DFT results

hexagonal LaPt₃Si₂ (P6/mmm) by r2SCAN → crystal density 12.15 g/cm³, signed distance to the hull of all other phases (positive above) 177 meV/atom, total DOS at the Fermi energy 0.82 per eV per atom
orthorhombic Ce₂GaB₉ (Cmmm) by r2SCAN → formation energy per atom -0.60 eV per atom
Zn2NI (Pnma) by r2SCAN → negative of the reaction energy for O₂ uptake 6.14 eV per molecule, O₂ uptake by weight in the first reaction step 8.8 %
tetragonal Y₃MgH₄ (P4/mmm) by r2SCAN → formation energy per atom -0.62 eV per atom
orthorhombic CrH₂ (Pnma) by r2SCAN → crystal density 4.36 g/cm³, signed distance to the hull of all other phases (positive above) 62 meV/atom, crystal binding energy relative to isolated atoms 2.66 eV per atom, total DOS at the Fermi energy 0.15 per eV per atom
orthorhombic Ta₃W₂Ni₂Os (Pmma) by PBE → formation energy per atom -0.22 eV per atom
rhombohedral Ca₂BiIrO₆ (R3̄) by r2SCAN → current spin polarization along the optimal direction 0.0 %, maximal altermagnetic spin-splitting energy 0.00 eV, average altermagnetic spin splitting 0.000 eV
monoclinic LiNiCoO₃ (C2/m) by r2SCAN+U → formation energy per atom -1.52 eV per atom
Cs4TiTe4 (P42/nmc) by PBE → V/N 51.7 Å³/atom
tetragonal SrMn₂SbAs (I4mm) by r2SCAN → theoretical bandgap 0.49 eV
ZnVCl4 (Pmc21) by r2SCAN linear response, mean field → mean-field Néel temperature T_N from linear-response theory 564 K
tetragonal LaNi₂Si₅ (P4mm) by r2SCAN → V/N 15.4 Å³/atom
orthorhombic PtSi (Pnma) by PBE → crystal density 12.04 g/cm³, signed distance to the hull of all other phases (positive above) -37 meV/atom, crystal binding energy relative to isolated atoms 5.71 eV per atom, total DOS at the Fermi energy 0.24 per eV per atom; vs experiment: density 12.394 g/cm³ (MnP type, X-ray density)
tetragonal CoPt₂Be (P4/mmm) by PBE → crystal density 15.10 g/cm³, signed distance to the hull of all other phases (positive above) 31 meV/atom, crystal binding energy relative to isolated atoms 5.36 eV per atom, total DOS at the Fermi energy 0.48 per eV per atom
monoclinic Tc₃O₈Cl₂ (C2/m) by r2SCAN+rVV10 → V/N 16.5 Å³/atom
TlAsS2 (P-1), no spin by r2SCAN+rVV10 → shear elastic modulus 6 GPa, modulus of elasticity 16 GPa